First-principles data

| Crystal | Space group | Case | Method | Remark | CBM effective mass [m_0] | expt. |
|---|---|---|---|---|---|---|
| AgHgAsS3 | Cc | - | PBE+D3(BJ) | - | 0.52 | - |
| ordered Ga0.25Al0.75N | Pm, No. 6 | sheared by +3.6% between the [100] and [010] axes | r²SCAN | - | 0.29 | - |
| CdZnTe2 | Cm | +3% biaxial strain in the (001) plane | optB88-vdW | - | 0.06 | - |
| Ti2GeSiO8 | C2/m | - | LAK | - | 0.77 | - |
| Hf2ZrSn3N8 | P1 | - | PBEsol | - | 0.27 | - |
| hafnium orthosilicate (HfSiO4) | Cmmm, No. 65 | - | WC | - | 0.53 | - |
| MgLa2TiO6 | P2_1/c, No. 14 | uniaxial strain ε = +1.6% along [100] | PBEsol | - | 2.03 | - |
| magnesium metagermanate (MgGeO3) | I4/mcm, No. 140 | at 10 GPa | PBE | - | 0.32 | - |
| NaAuBr2 | R-3m, No. 166 | at 2 GPa | GLLB-SC | - | 0.29 | - |
| Ba2PbHfO6 | P4/mmm, No. 123 | - | WC | - | 0.25 | - |
| ordered Cd0.5Zn0.5WO4 | P2, No. 3 | sheared by +4.5% between the [001] and [010] axes | mBJ | - | 2.83 | - |
| SnSiO4 | R-3m | at 8 GPa | r²SCAN | - | 0.61 | - |
| ordered HfSnTe0.5S1.5Se2 | - | sheet, biaxially strained in plane by +1% | PBE | doubtful: the gap is so narrow that the bands may be inverted | 0.81 | - |
| Pb2HfSnO6 | I4mm | - | LDA | - | 0.32 | - |
| 8H-silicon carbide | P6_3mc, No. 186 | uniaxial strain ε = +0.8% along [1-100] | GFN1-xTB (tight binding) | doubtful | 0.53 | unstrained SiC (α, wurtzite, P63mc): electron mass = 0.6 m_e |
| cadmium sulphide (CdS) | P6_3mc, No. 186 | - | PBE | - | 0.13 | CdS (hexagonal, P63mc): electron mass = 0.21 m_e |
| Ca2ScTaO6 | P4/mmm, No. 123 | - | PBE | doubtful | 0.44 | - |
| ordered Mg0.6Zn0.4O | I4/mmm, No. 139 | - | PBEsol+U | - | 0.28 | - |
| ordered Hf0.5Zr0.5SiO4 | C222, No. 21 | - | PBEsol | doubtful | 1.17 | - |
| 4H-ZnS | P63mc | +0.75% biaxial strain in the (0001) plane | r²SCAN | - | 0.19 | unstrained ZnS (hexagonal (C6v)): electron mass = 0.28 m_e (single crystal) |
| ordered In0.5Ga0.5Se | - | sheet, biaxially strained in plane by -1.5% | rev-vdW-DF2 | - | 0.16 | - |
| KCuHgI4 | P222 | - | PBE | - | 0.39 | - |
| ZrSi3O8 | Fmm2, No. 42 | +3% biaxial strain parallel to (100) | GLLB-SC | - | 1.20 | - |
| Se5Te | C2, No. 5 | -1.5% biaxial strain parallel to (010) | PBE+D3(BJ) | doubtful | 0.28 | - |